Calculated properties

ScAl4InN6 in Cm | vdW-DF-cx | hole conductivity effective mass (directional harmonic mean): 0.892 m_e | ΔH_mix relative to Sc5InN6 (C2/m) and Al5InN6 (C2/m): 53.61 meV per atom
Sn2MoWO10 in Pm | DFT (PBEsol) | hole conductivity effective mass (directional harmonic mean): 4.376 m_e | shear modulus (VRH average): 11.48 GPa | isotropic Young's modulus in the Voigt–Reuss–Hill (VRH) scheme: 29.08 GPa | highest zone-center phonon frequency of the computed cell: 1010 cm-1 | Poisson's ratio (Voigt–Reuss–Hill average): 0.267 | vL (polycrystal): 2.688 km/s
Tl3VSeS3 in R3m | TPSS | hole conductivity effective mass (directional harmonic mean): 0.822 m_e
YLu3Ni4Sb4 in P-43m | DFT (r2SCAN) | hole conductivity effective mass (directional harmonic mean): 0.214 m_e | highest zone-center phonon frequency of the computed cell: 215.2 cm-1 | ΔH_mix relative to LuNiSb (F-43m) and YNiSb (F-43m): 2.512 meV per atom
r-BN, isolated sheet, 2 layers | non-SCC DFTB+LJ (tight binding) | hole conductivity effective mass (directional harmonic mean): 0.652 m_e
CsRbSnClI5 in Imm2 | DFT (PBE) (remark: doubtful: the gap is so narrow that the bands may be inverted) | hole conductivity effective mass (directional harmonic mean): 0.975 m_e
PbBr2 in Pnma | rev-vdW-DF2 | hole conductivity effective mass (directional harmonic mean): 1.079 m_e
In4GaAlAs2P4 in Cm | DFT (PBE) | hole conductivity effective mass (directional harmonic mean): 0.096 m_e | ΔH_mix relative to In4GaAlAs6 (Cm) and In4GaAlP6 (Cm): 7.329 meV per atom
YLaGe2O7 in C2 | DFT (PBE) | hole conductivity effective mass (directional harmonic mean): 2.024 m_e
Ag8SO3 in F-43m | DFT (PBE) | hole conductivity effective mass (directional harmonic mean): 0.574 m_e | highest zone-center phonon frequency of the computed cell: 534.4 cm-1
Se2S in C2 | PBE+D3(BJ) (remark: doubtful) | hole conductivity effective mass (directional harmonic mean): 0.326 m_e
Sr2HfZrS5O in Cm | DFT-LDA | hole conductivity effective mass (directional harmonic mean): 0.350 m_e
Sb2STe2 in R3m, sheet, 1 layer | PBE+D3(BJ) | hole conductivity effective mass (directional harmonic mean): 0.326 m_e
ordered Si1.5Ge1.5N4 in R-3m | revPBE | hole conductivity effective mass (directional harmonic mean): 0.661 m_e | ΔH_mix relative to Ge3N4 (Fd-3m) and Si3N4 (Fd-3m): 72.93 meV per atom
CsPbICl2 in P4/mmm | DFT (PBE) | hole conductivity effective mass (directional harmonic mean): 0.196 m_e | highest zone-center phonon frequency of the computed cell: 92.10 cm-1 | shear modulus (VRH average): 8.51 GPa | isotropic Young's modulus in the Voigt–Reuss–Hill (VRH) scheme: 22.18 GPa | Poisson's ratio (Voigt–Reuss–Hill average): 0.304 | vL (polycrystal): 2.701 km/s
Pb6SeS5 in C2/m | DFT (PBE) (remark: doubtful) | hole conductivity effective mass (directional harmonic mean): 0.146 m_e
Ge3Hf2SiN8 in C2 | LAK (remark: doubtful) | hole conductivity effective mass (directional harmonic mean): 2.019 m_e
ordered GeS0.5Se0.5 in P2_1/m, isolated sheet, 3 layers | DFT (PBE) | hole conductivity effective mass (directional harmonic mean): 0.666 m_e
Li4TaNb3O12 in R3 | DFT (PBEsol) | hole conductivity effective mass (directional harmonic mean): 2.143 m_e | ΔH_mix relative to LiNbO3 (R3c) and LiTaO3 (R3c): 1.276 meV per atom
ordered InTe0.5Se0.5 in R3m, isolated sheet, 2 layers | PW91 | hole conductivity effective mass (directional harmonic mean): 1.935 m_e
TiSiO4 in Cmmm | SCAN | hole conductivity effective mass (directional harmonic mean): 1.698 m_e
HfZrSiGeO8 in I-4 | PW91 (remark: doubtful) | hole conductivity effective mass (directional harmonic mean): 1.531 m_e
Sn2S3Se in Cm, sheet, 1 layer | GLLB-SC | hole conductivity effective mass (directional harmonic mean): 0.516 m_e
Sn3SSe5 in Cm | rev-vdW-DF2 | hole conductivity effective mass (directional harmonic mean): 0.427 m_e